Simulation summary

We ran SCAN on Mn3W2Si in P63/mmc, No. 194 (-2.4% uniaxial deformation along [0001]) and found that its DOS within ~0.4 eV of E_F is 0.717 states/eV per atom, its spin polarization P close to the Fermi level is 40.49 % and its maximum atom-resolved spin moment is 1.676 μB. We ran r²SCAN+D3(BJ) on Pt3TiSSe7 in Pm, No. 6 (at 4 gigapascals) (remark: doubtful) and found that its DOS within ~0.4 eV of E_F is 0.210 states/eV per atom. When Sn3SiGe2N6 in C2/m, No. 12 is calculated with DFT-r2SCAN, the DOS within ~0.4 eV of E_F is 0.104 states/eV per atom. We ran DFT (LDA) on Mn3VO8 in R-3m, No. 166 (+2.25% strain along [11-20], no Poisson relaxation) and found that its DOS within ~0.4 eV of E_F is 0.350 states/eV per atom and its maximum atom-resolved spin moment is 2.751 μB. We ran AM05 on SnGeC12 in R3m, No. 160 and found that its DOS within ~0.4 eV of E_F is 0.103 states/eV per atom. When AlRu3HfN3 in P-6m2, No. 187 is calculated with LAK, the DOS within ~0.4 eV of E_F is 0.441 states/eV per atom. We ran DFT-PBEsol on Ti2VHfO8 in Cmmm, No. 65 (+1.6% uniaxial deformation along [100]) (remark: doubtful) and found that its DOS within ~0.4 eV of E_F is 0.277 states/eV per atom and its spin polarization P close to the Fermi level is 89.49 %. We ran DFT-r2SCAN on NbW3S5Se3 in P3m1, No. 156 and found that its DOS within ~0.4 eV of E_F is 0.202 states/eV per atom. We ran DFT-PBE on vanadium monosulfide (VS) in R-3m, No. 166 (remark: doubtful) and found that its DOS within ~0.4 eV of E_F is 0.561 states/eV per atom. When Al4HfZrC5 in R3m (-1.2% biaxial strain in the (0001) plane) is calculated with vdW-DF2, the DOS within ~0.4 eV of E_F is 0.149 states/eV per atom. We ran DFT-PBE on hafnium monosilicide (HfSi) in Cmcm, No. 63 and found that its DOS within ~0.4 eV of E_F is 0.362 states/eV per atom. When BeVMn in Ama2 (+1.5% biaxial strain in the (001) plane) is calculated with DFT (LDA), the DOS within ~0.4 eV of E_F is 0.865 states/eV per atom. We ran DFT-PBEsol on Ti3Zr2HfN6 in Cm, No. 8 (-3% (001) biaxial strain) and found that its DOS within ~0.4 eV of E_F is 0.335 states/eV per atom, its strain energy is 40.05 meV atom⁻¹ and its avg. in-plane stress (+ = tension) is -21.34 GPa. When NbMo2TiS8 in P3m1, No. 156 (-2% uniaxial deformation along [1-100]) is calculated with DFT (LDA), the DOS within ~0.4 eV of E_F is 0.300 states/eV per atom. We ran DFT (LDA) on Ti4S5Se3 in P3m1 (P3m1 order with 25% unlike pairs) and found that its DOS within ~0.4 eV of E_F is 0.458 states/eV per atom. We ran DFT-r2SCAN on Sn2Cu5Ag4Sb in Cm, No. 8 and found that its DOS within ~0.4 eV of E_F is 0.266 states/eV per atom. When ZnNi2O4 in Fd-3m (spins ferromagnetic) is calculated with DFT (LDA), the DOS within ~0.4 eV of E_F is 0.621 states/eV per atom, the spin polarization P close to the Fermi level is 60.50 % and the maximum atom-resolved spin moment is 0.658 μB. We ran DFT-PBE on NiNbSi in P42/mmc, No. 131 and found that its DOS within ~0.4 eV of E_F is 0.911 states/eV per atom and its total energy with respect to the F-43m-ordered phase is 283.7 meV atom⁻¹. We ran DFT-PBE on Al4W in Cm, No. 8 (remark: doubtful) and found that its DOS within ~0.4 eV of E_F is 0.283 states/eV per atom. We ran DFT-PBEsol on VHf3O8 in C2/m, No. 12 (+3% uniaxial deformation along [010]) (remark: doubtful) and found that its DOS within ~0.4 eV of E_F is 0.256 states/eV per atom and its spin polarization P close to the Fermi level is 98.45 %. When VMo2WS8 in Imm2, No. 44 is calculated with PBE+rVV10L, the DOS within ~0.4 eV of E_F is 0.233 states/eV per atom. When Mo3ZrSe3Te5 in Pm, No. 6 (+2.25% (001) biaxial strain) is calculated with DFT-r2SCAN, the DOS within ~0.4 eV of E_F is 0.443 states/eV per atom. When Nb4TiHf2N7 in Imm2, No. 44 is calculated with MS2, the DOS within ~0.4 eV of E_F is 0.406 states/eV per atom. When Al7GaAu4 in R3m, No. 160 is calculated with DFT-PBE, the DOS within ~0.4 eV of E_F is 0.291 states/eV per atom.